First-principles data

clean (100)-oriented TiN surface, reaction Mo(MeCp)(CO)2(NO) → O* + C8H7MoNO2* (Mo(MeCp)(CO)2(NO) = dicarbonyl(methylcyclopentadienyl)(nitrosyl)molybdenum) at a full inhibitor layer of bis(dimethylamino)dimethylsilane (bound by SiMe2(NMe2)2 → SiC4H12N* + C2H6N*; 1.1 per nm²), less one molecule per cell,, supercell area of 1.78 nm² by r2SCAN+rVV10 (remark: not checked against measurements; an unconfirmed saddle; its electronic state is in doubt) -> transition-state energy (relative to the separated reactants) -2.62 eV, activation barrier (from the adsorbed state) 0.45 eV, shift of the transition-state energy by the inhibitor (inhibited less uninhibited surface, each at its best site) -0.11 eV
the aqueous equilibrium [Ru(OH)4(H2O)2] + HF ⇌ [RuF(OH)3(H2O)2] + H2O by ωB97M-V/SMD//B3LYP-D4 with no outer waters (remark: not checked against measurements, and ωB97M-V/SMD's mean absolute error on binding constants is 8.1 log units) -> log10 of the equilibrium constant at 25 °C 7.7, standard Gibbs energy of reaction at 25 °C -44.0 kJ/mol
formation of PH3 and InBrCl2(H2O) from HBr and InCl2(PH2)(H2O) in aqueous solution, undissociated solutes at 1 mol L⁻¹ in pure water, no explicit solvent molecules by ωB97M-V/SMD//B3LYP-D4 (remark: checked against only a few measurements) -> Gibbs energy of reaction at 25 °C -63.6 kJ/mol, electronic energy of reaction -67.3 kJ/mol
gaseous SbO2, name: antimony dioxide by CCSD(T)//ωB97X-D3(BJ) (remark: not checked against measurements; a ground state's spin is unsure) -> adiabatic ionization energy 10.23 eV
gas-phase dissociative electron attachment e⁻ + SiMe3(acac) → SiMe2(acac) + CH3⁻, acac: acetylacetonato by B2GP-PLYP-D3(BJ)//ωB97X-D3(BJ) (remark: not checked against measurements) -> thermochemical threshold energy at 0 K 1.88 eV
Hf(CH3NCH2)(N(CH3)2)3* on Hf/N-terminated HfN(100) by r2SCAN+rVV10//rev-vdW-DF2 (remark: the same calculation in rev-vdW-DF2 missed its lab check; the program warned about an electronic state) -> formation energy (against Hf(s), CH4(g), NH3(g) and H2(g)) 2.36 eV
thermal atomic layer deposition of Ru on Ru(0001) from RuCl4 and HCOOH, with RuCl4 dosed first, doses: 10 Pa for 2 s then 100 Pa for 10 s, with 5 s purges by a mean-field microkinetic model on rev-vdW-DF2 (worse than guessing on published processes) (remark: this model missed its lab check; by-products leave only because the model's crowding weakens their binding; unlimited, CVD-like growth from an endless supply of gas, with solid RuO2 favoured) -> net Ru growth per cycle (300 °C) 0.58 atoms/nm²
aqueous cleavage of the Si-C bond of Si(OH)3-CH2SiH3 (a cluster model of SiC or SiCO) by OH⁻ with N(CH3)4⁺, explicit solvation by 3 extra waters, 1 molar etchant in preassociated form, associative channel by LC-ωPBE-D3(BJ)/SMD//B3LYP-D4 (remark: this method missed its lab check) -> Gibbs energy barrier at 25 °C (largest rise from the reactants or any minimum reached first) 116.5 kJ/mol, log10 of the Eyring rate per bond in s⁻¹ (25 °C, 1 mol/L of preassociated etchant) -7.6
amorphous indium gallium oxide with an atomic In:Ga ratio of 1:5, O atom (bonded to 1 In and 2 Ga; 3.62 Å from the defect) at interstitial H (charge +1; as a hydroxyl; nearest metals Ga at 2.3 Å, Ga at 2.4 Å, Ga at 2.5 Å, In at 3.1 Å and In at 3.2 Å) by DFT-r2SCAN (remark: such values missed their lab check; a learned potential made the glass) -> quadrupole coupling C_Q of ¹⁷O 5.62 MHz, field-gradient asymmetry η 0.64
tungsten cobalt phosphide WCoP (Pnma), at the r2SCAN equilibrium geometry, lattice constants ordered b < a < c by r2SCAN+SOC -> ballistic conductance per area (across the (111) plane) 0.348 ×10¹⁵ S/m²
hydroxylated monoclinic ZrO2(-111) surface (4.5 bridging OH/nm²), surface O atom (bonded to 2 Zr, and to Hf of the adsorbate; 0.3 Å below the adsorbate-free surface's top heavy atom) beside the adsorbed product of the step O-H* + HfCl4 → O-HfCl3* + HCl, at a coverage of 0.75/nm² by r2SCAN ΔSCF on r2SCAN+rVV10 geometries (remark: its lab check passed, but had no case like this; the product may have lower forms) -> core-level O 1s binding energy (from the vacuum level of the adsorbate-free surface, calibrated to one measured line) 534.39 eV, core-level O 1s binding-energy shift (relative to the substrate's own line) -0.27 eV, initial-state part of the O 1s shift (relative to the substrate's own line) -0.29 eV, final-state (screening) part of the O 1s shift (relative to the substrate's own line) 0.02 eV
amorphous gallium zinc oxide with an atomic Ga:Zn ratio of 1:1, O atom (bonded to 3 Ga; 3.05 Å from the defect) at an O vacancy holding one H (charge -1; as H on metal; the missing O was bonded to 2 Ga and 1 Zn; nearest metals Ga at 1.9 Å, Zn at 1.9 Å, Ga at 2.4 Å, Zn at 3.2 Å and Ga at 3.3 Å) by DFT-r2SCAN (remark: such values missed their lab check; a learned potential made the glass; metals trap two of the electrons, and in HSE06 such forms are almost never as stable as charge +1) -> quadrupole coupling C_Q of ¹⁷O 6.18 MHz, field-gradient asymmetry η 0.30
bimolecular gas-phase insertion step SiH2 + Ti(CH3)Cl3 → Ti(SiH2Cl)(CH3)Cl2 by PBE0-D3(BJ)//ωB97X-D3(BJ) (remark: the same calculation in ωB97M-V missed its lab check on transition metals' reaction enthalpies) -> reaction enthalpy at 298 K -145.8 kJ/mol
CH4 on a free-standing MoS2 monolayer, undissociated, 0.72 molecules/nm² by RPA+rSE@PBEsol//r2SCAN+rVV10 (remark: not checked against measurements) -> adsorption energy (negative if bound) -0.11 eV
amorphous phase of In-Ga-Zn-O with 1:3:2 cation stoichiometry, O atom (neighbours Ga at 1.82 Å (which has 3 O), Zn at 2.01 Å (5 O), In at 2.18 Å (6 O), Zn at 2.47 Å (5 O); 2.62 Å from the defect) at an O vacancy holding two H (charge +1; as one H on metal and a hydroxyl; the missing O was bonded to 2 Ga and 2 Zn; nearest metals Zn at 1.7 Å, Ga at 1.9 Å, Ga at 2.3 Å, Zn at 2.5 Å and Ga at 3.4 Å) by DFT-r2SCAN (remark: a learned potential made the glass; it may ionize in a larger cell; this form is never the stable one in HSE06) -> net s spin on the atom (in its PAW sphere) 0.007 electrons, net p spin on the atom (in its PAW sphere) 0.045 electrons
TiSi (Pnma), N migration by the interstitial mechanism, in the fastest direction, along [010], under 1 bar of N2, as if the solution stayed dilute and no compound formed by RPBE + harmonic transition-state theory on rescaled r2SCAN geometries and vibrations (remark: not checked against measurements) -> log10 of the permeability in atoms/(m s) (100 °C) -7.1, log10 of the permeability in atoms/(m s) (400 °C) 4.0, log10 of the permeability in atoms/(m s) (800 °C) 9.3
α-cristobalite SiO2(101) with 2.4 OSiMe3 and 2.4 OH per nm², recoil ejection of H from the surface, kick along the outward normal to the H atom, which has 1 H-C bond to the surface and is outermost, 1.63 nm² cell at 0 K by PBEsol on r2SCAN geometries (remark: not checked against measurements) -> frozen-atom removal energy (to take neutral H far away with every atom frozen) 5.06 eV
sinoite (disilicon dinitride oxide), Al(Si) defect, charge +1, spin 1, about C1 symmetry, nucleus: Si with 1 O at 1.60 Å and 3 N at 1.70 to 1.77 Å, 1.77 Å from the atom with the most spin by r2SCAN on HSE06 geometries -> net spin on the atom (in its Voronoi cell) -0.006 electrons
adsorbed cyclo-CH2CH2CH2CH2CHCH on the (111) surface of platinum by detailed balance with unit sticking on rev-vdW-DF2 (remark: this method missed its lab check on binding energies) -> log10 of the desorption rate constant in s⁻¹ (200 °C) 2.0, log10 of the desorption rate constant in s⁻¹ (300 °C) 4.6, log10 of the desorption rate constant in s⁻¹ (400 °C) 6.4
one Pt-for-Si substitution 3.1 Å deep in C54-type TiSi2(111) with Si termination, cell edges a₀ < b₀ < c₀ by BEEF-vdW on rescaled rev-vdW-DF2 geometries (remark: the same calculation in rev-vdW-DF2 missed its lab check on pure metals; the clean surface is partly reconstructed) -> substitution energy (Pt taken from solid Pt, Si returned to solid Si) 0.16 eV, segregation energy (from the like site 4.4 Å deep, negative if this site is favored) -0.26 eV
HfZrO4 (Pc), F on O's site next to interstitial H, polar orthorhombic phase, Hf and Zr in alternate (001) planes, charge 0, on the O site with 2 Zr at 2.04 to 2.16 Å and 1 Hf at 2.13 Å, atom: Zr with 6 O at 2.05 to 2.35 Å, 1 H at 2.06 Å and 1 F at 2.52 Å, 2.1 Å from the defect by r2SCAN ΔSCF (remark: such values missed their lab check, which had only other elements) -> core-level Zr 3d binding-energy shift (relative to the perfect crystal) -0.14 eV, initial-state part of the Zr 3d shift (relative to the perfect crystal) 0.02 eV, final-state (screening) part of the Zr 3d shift (relative to the perfect crystal) -0.16 eV
H interstitial in amorphous In-Ga-O (In:Ga = 1:1), averaged over sites by HSE06 (relaxed in HSE06) (remark: a learned potential made the glass; not checked against measurements; in r2SCAN it would probably ionise first at some sites) -> lowest single-hop barrier (charge -1, H moves among the metals) 0.84 eV
a-HfO2/a-InGa3Zn2O8 interface with a nearby oxygen vacancy, 1.7 Å into the amorphous InGa3Zn2O8 from interface 2, total charge +2, reaction: H in the O vacancy + H on a nearby anion → the vacancy + H2 by HISS + transition-state theory with a kT/h prefactor (remark: one path at one site in one model; not checked against measurements) -> log10 of the zero-point-corrected forward rate per second (at 125 °C) 6.9, log10 of the zero-point-corrected forward rate per second (at 400 °C) 9.6, log10 of the zero-point-corrected reverse rate per second (at 125 °C) 5.0, log10 of the zero-point-corrected reverse rate per second (at 400 °C) 8.5
gaseous ZrCl2(OiPr), name: dichloro(isopropoxo)zirconium by ωB97M-V//ωB97X-D3(BJ) -> change in the cation's energy on relaxing from the neutral's geometry -0.27 eV, change in the anion's energy on relaxing from the neutral's geometry -0.08 eV